Calculated properties

Within hybrid DFT (HSE06), BiSnGa (space group Cm) is found to have a computed band gap of 0.0 eV.
Within DFT (PBEsol), ordered TiIn₀.₈Al₀.₂ (space group P4/mmm) is found to have an elastic constant C33 of 163.7 GPa, an elastic constant C44 of 91.72 GPa, a Poisson's ratio (Hill average) of 0.259, a longitudinal speed of sound in a polycrystal of 5.409 km/s, a transverse speed of sound in a polycrystal of 3.086 km/s and an elastic Debye temperature of 390.4 K.
Within hybrid DFT (HSE06), the Cu₃Zr(0001) surface (space group P6₃/mmc) (8.4 Å slab) is found to have a computed band gap of 0.0 eV.
A neutral La-on-Ca antisite defect (La(Ca)) (site 1 of 2) in Sn₁₂LaCa₃ (space group P4/mmm) (pure-element reservoirs, 32-atom supercell) was studied in AM05 (remark: doubtful: it includes the strain energy of another functional's geometry), where its formation energy equals -0.8 eV.
Zn substituting for Al in Sr3ZrAl2O9 (space group P-3m1) (1 in 4) was studied in TASK, where its density of states within about 0.4 eV of the Fermi level equals 0.632 states/eV per atom.
Ta substituting for Mo in MoIr3 (space group P63/mmc) (1 in 6) was studied in DFT (r2SCAN), where its density of states within about 0.4 eV of the Fermi level equals 0.556 states/eV per atom.
Pd2FePt3Co2Ni2 (space group I4mm) was studied in DFT (PBEsol), where its magnetic moment equals 0.9 μB per atom.
Substitutional Sb on the Bi site (Sb(Bi)) in Mn₂InBiO₆ (space group R3) (1 in every 4 substituted) was studied in DFT (r2SCAN), where its net spin moment of the cell equals 34 μB and its largest spin moment on one atom equals 4.200 μB.
Within r2SCAN-L, V₃Ta₂Hf₂C₇ (space group R3m) is found to have a density of states within about 0.4 eV of the Fermi level of 0.380 states/eV per atom.
Within hybrid DFT (HSE06), the Zr₂N₂O(100) surface (space group I4/mmm) (10.0 Å slab) is found to have an ionization energy of 5.3 eV.
the rhombohedral MnCoLa₂O₆(112̄0) surface (10.9 Å slab) was studied in DFT (PBEsol), where its work function equals 4.8 eV.
Within HISS, HgEu (space group Pm3̄m) is found to have a computed band gap of 0.0 eV.